Calculated properties

HfCo2Si2 [I4/mmm], substitutional Sr on the Hf site, substituted fraction x = 1/5 | HSE12s | density of states within about 0.4 eV of the Fermi energy 0.262 states/eV per atom
Pd7Te [Fm-3m], Pt substituting for Pd (next to 10 Pd and 2 Te), 14.3% Pt | DFT-r2SCAN | density of states within about 0.4 eV of the Fermi energy 1.142 states/eV per atom
ordered TaMoSe2.5Te1.5 [P3m1] | r2SCAN+rVV10 | density of states within about 0.4 eV of the Fermi energy 0.277 states/eV per atom | spin polarization near the Fermi level -4.24 % | largest local spin magnetic moment μ_spin 0.430 Bohr magnetons
Ti4SiC2S [P-6m2], neutral S vacancy, 32-atom cell | DFT-HSE06 | density of states within about 0.4 eV of the Fermi energy 0.326 states/eV per atom
Mo2WNb [P4/mmm], neutral vacancy on the Nb sublattice, supercell of 32 atoms | DFT-PBEsol | density of states within about 0.4 eV of the Fermi energy 0.655 states/eV per atom
Bi3La6SbTe2 [C2/m] | MGGAC | density of states within about 0.4 eV of the Fermi energy 0.375 states/eV per atom
Pd4CaP2 [P4_2/mnm] | r2SCAN+SOC | density of states within about 0.4 eV of the Fermi energy 0.493 states/eV per atom
TaSnS4 [P21/m], Sb substituting for Ta, 1 in 4 | r2SCAN+D3(BJ) | density of states within about 0.4 eV of the Fermi energy 0.242 states/eV per atom
PtPdV6Si2Ge2 [Pm] | MS-PBEl | density of states within about 0.4 eV of the Fermi energy 0.683 states/eV per atom
Sn5AgSr2 [I4mm], neutral vacancy on the Sn sublattice (8-fold site), supercell of 32 atoms | HISS | density of states within about 0.4 eV of the Fermi energy 0.334 states/eV per atom
Zn3Au6Sr2 [R-3c], neutral interstitial O, supercell of 44 atoms | DFT-PBEsol | density of states within about 0.4 eV of the Fermi energy 0.338 states/eV per atom
InCu2Au [I-4m2], neutral In on the Au site, supercell of 36 atoms | r2SCAN+SOC | density of states within about 0.4 eV of the Fermi energy 0.248 states/eV per atom
La8Ge5Te [I-4] | rMS-RPBEl | density of states within about 0.4 eV of the Fermi energy 0.696 states/eV per atom
V6MoFe [Pm-3], neutral V-on-Fe antisite, 32-atom cell | DFT-r2SCAN | density of states within about 0.4 eV of the Fermi energy 1.088 states/eV per atom
Al3Au2RhZrHf2 [Amm2], neutral Hf on the Au site, supercell of 36 atoms | r2SCAN+SOC | density of states within about 0.4 eV of the Fermi energy 0.518 states/eV per atom
Hf3P [Cmcm], neutral vacancy on the P sublattice, supercell of 24 atoms | DFT-PBEsol | density of states within about 0.4 eV of the Fermi energy 0.758 states/eV per atom
L12 Ni3Ge [Pm-3m], substitutional Rh on the Ge site, substituted fraction x = 1/8 | optPBE-vdW | density of states within about 0.4 eV of the Fermi energy 0.990 states/eV per atom
Al2Pt7CaSr2 [R-3m], substitutional Pb on the Al site, dopant: Pb, 12.5% | DFT-HSE06 | density of states within about 0.4 eV of the Fermi energy 0.284 states/eV per atom
InIr4Ca2Ge3 [C222] | DFT-r2SCAN | density of states within about 0.4 eV of the Fermi energy 0.399 states/eV per atom
Ga3Pt4CaSr2 [P-4m2], neutral vacancy on the Sr sublattice, supercell of 30 atoms | r2SCAN+SOC | density of states within about 0.4 eV of the Fermi energy 0.438 states/eV per atom
Y6P2SbAs3 [Cm] | DFT-r2SCAN | density of states within about 0.4 eV of the Fermi energy 0.111 states/eV per atom | excess enthalpy over a mechanical mixture of P-3m1 Y3PSb2 and P-3m1 Y3PAs2 12.59 meV per atom
NbO [Pm-3m], substitutional Zn on the Nb site, substituted fraction x = 1/12 | PBEsol+U | density of states within about 0.4 eV of the Fermi energy 0.380 states/eV per atom
alpha-SnO [P4/nmm] | r2SCAN+rVV10 | density of states within about 0.4 eV of the Fermi energy 0.041 states/eV per atom
Al4Y3Ge2 [P31m], neutral Al on the Ge site, supercell of 27 atoms | BEEF-vdW (remark: doubtful: the average over energy may be far from the value at the Fermi level itself, and can even change the other way) | density of states within about 0.4 eV of the Fermi energy 0.444 states/eV per atom